DFT results

Formula & Symmetry & System & Method & Remark & Result \\
\hline
(110)-oriented Tl5Br4I surface & C2/m & 8.9 Å thick film & DFT-HSE06 & - & surface energy σ 0.13 J/m2 \\
YPd2Sn & - & (110) slab, around 7 angstroms thick, outermost palladium swapped out for nickel & DFT-PBEsol & - & electron work function 3.54 eV \\
Ba2P & Fd-3m & - & DFT-HSE06 & - & computed energy gap 0.00 eV \\
Pt3Ti2NiAl9 & R3 & - & DFT (LDA) & - & density of states within about 0.4 eV of the Fermi energy 0.504 states/eV per atom; alloy formation enthalpy from the P3m1 parent compounds PtNiAl3 and PtTiAl3 57.68 meV atom⁻¹ \\
Ru2PtGa3 & Cmmm & (100) surface, 8.4 Å film & MACE-MPA-0 (machine-learned potential) & - & surface energy σ 1.47 J/m2 \\
(110)-oriented Pt5B2 surface & C2/c & 9.0 Å thick film & DFT-PBEsol & - & computed energy gap 0.00 eV \\
PdAg8 & I4/mmm & neutral silver vacancy (next to 10 Ag and 2 Pd), 27-atom supercell & DFT-r2SCAN & - & density of states within about 0.4 eV of the Fermi energy 0.240 states/eV per atom \\
NbW3Se4Te4 & P3m1 & - & optB88-vdW & doubtful & density of states within about 0.4 eV of the Fermi energy 0.270 states/eV per atom \\
Cs2CoS2F & P-3m1 & Ba substituting for Cs, 1 in 8 & HISS & doubtful & computed max. energy gap near E_F 2.182 eV \\
(110)-oriented Y2ZnIn surface & P4/mmm & 5.1 Å thick film & DFT-r2SCAN & - & surface energy σ 1.11 J/m2 \\
TiNb4Mo5 & P4/mmm & - & DFT-HSE06 & - & density of states within about 0.2 eV of the Fermi energy 0.740 states/eV per atom \\
Al3B3P4As2 & P3m1 & neutral boron vacancy (next to 4 P), 48-atom supercell & DFT-PBEsol & doubtful & total magnetic moment per cell 0.333 μ_B; maximum local spin moment 0.026 μ_B \\
Sc8As3Te3Se & R-3m & neutral H interstitial, 30-atom cell, from the pure elements & mBEEF & doubtful: it includes the strain energy of another functional's geometry & formation energy E_f -0.49 eV \\
LaRuNiGa2 & P4/nmm & - & r2SCAN+SOC & - & density of states within about 0.4 eV of the Fermi energy 0.655 states/eV per atom \\
TiMo2RuN4 & P-3m1 & sulfur replacing nitrogen (next to 3 Mo and 3 Ru), 1 out of 16 & optB86b-vdW & - & density of states within about 0.4 eV of the Fermi energy 0.621 states/eV per atom \\
Mg4La3Sc & P4/mmm & neutral Mg vacancy (9-fold site), 32-atom cell & DFT-PBEsol & - & density of states within about 0.4 eV of the Fermi energy 1.112 states/eV per atom \\
Ti2GaN & - & (11-20) film, about 9 Å thick (on the ordered crystal's own axes), with Fe for the outermost Ti & DFT-PBEsol & - & electron work function 4.43 eV \\
(101)-oriented Sc5Au4In surface & P4/mmm & 13.2 Å thick film & PET-OMat-S (machine-learned potential) & - & surface energy σ 1.24 J/m2 \\
MnZnCr3AlSe8 & R3m & - & MS-PBEl & - & magnetization M 1.00 μB per atom \\
In6GaP6Sb & Cm & neutral Ga-on-In antisite (site 2 of 6), 42-atom cell, from the pure elements & DFT-PBEsol & doubtful: it relaxed to a cell whose proportions differ from the given one's by over 8% & formation energy E_f -0.23 eV \\
Re2SeTe3 & P-1 & - & rVV10 & - & lowest optical-branch frequency at the BZ center (negative for an imaginary mode) 87.85 cm⁻¹ \\
CrB-type NbB & - & zinc replacing niobium, 1 out of 14 & DFT-HSE06 & - & density of states within about 0.4 eV of the Fermi energy 0.214 states/eV per atom \\
monoclinic AlNbO4 & C2/m & arsenic replacing aluminum, 1 out of 6 & r2SCANh & - & computed max. energy gap near E_F 2.984 eV; computed gap between the highest occupied and lowest unoccupied levels 2.984 eV \\
Zr4Ta2SiC4 & C2/m & - & BEEF-vdW & - & volume 14.7 Å3/atom \\
BaSrPbS4 & P21/m & - & SCAN+rVV10 & - & m_h* (harmonic average over directions) 0.586 mₑ \\
Mg5S4Se & I4/mmm & - & PET-OMat-S (machine-learned potential) & - & compression modulus 72 GPa \\
(100)-oriented Fe3PdNi6 surface & P21/m & 12.6 Å thick film & DFT-PBEsol & - & electron work function 4.56 eV \\
(100)-oriented NiAu5 surface & C2/m & 13.1 Å thick film & PET-OMat-S (machine-learned potential) & - & surface energy σ 0.81 J/m2 \\
TaWV2S8 & P-6m2 & phosphorus replacing sulfur (site 4 of 4), 1 out of 24 & DFT (LDA) & doubtful: it includes the strain energy of another functional's geometry & substitution energy 2.07 eV \\
LaCo4B4 & P42/n & strontium replacing lanthanum, 1 out of 4 & DFT-r2SCAN & - & substitution energy 1.00 eV \\
Sn3Ge2 & F222 & Sb substituting for Sn (site 2 of 3), 1 in 18 & DFT-PBEsol & - & density of states within about 0.4 eV of the Fermi energy 0.187 states/eV per atom \\
Mn5Fe & P-6m2 & - & MGGAC & - & density of states within about 0.4 eV of the Fermi energy 1.063 states/eV per atom \\